First-principles data

We ran r2SCAN meta-GGA on ErSc3O6 in Ibca and found that its electronic permittivity is 4.13, its lowest optical vibration at Γ is 107 cm⁻¹, its highest vibration at Γ, with the longitudinal shift is 700 cm⁻¹ and its mean frequency of the polar vibrations is 317 cm⁻¹. We ran isotropic Eliashberg theory in r²SCAN on HfCuSi2 in P4/nmm and found that its superconducting temperature by isotropic Eliashberg theory in r2SCAN is 0.2 K. When Y4CdBr12 in C2/m is calculated with r²SCAN+rVV10, the formation energy is -1.94 eV per atom. We ran DFT (PBEsol) on WNiIr2 in Cmcm and found that its volume is 13.5 Å³ per atom. When CsPbPS4 in Pnma is calculated with r²SCAN+rVV10, the net magnetic moment is 0.00 μB per atom. When NbO2I in Ama2 is calculated with r²SCAN+rVV10, the volume is 19.3 Å³ per atom. We ran Boltzmann equation in PET-MAD, on a structure that the potential relaxed and DFT didn't on K2LiAgTe2 in Cmce (temperature: 300) and found that its share of the lattice thermal conductivity that is tunnelling between modes at 300 K by the Boltzmann equation in a learned potential is 19 %, its share of the heat-carrying phonons' scattering that is by four-phonon collisions at 300 K by the Boltzmann equation in a learned potential is 10 % and its free path beyond which half of the heat is carried at 300 K by the Boltzmann equation in a learned potential is 21.8 nm. We ran optB86b-vdW on Y2GaI2 in P-3m1 and found that its density is 5.28 g/cm³, its energy above competing phases is 21 meV/atom and its states at Fermi level is 0.37 per eV per atom.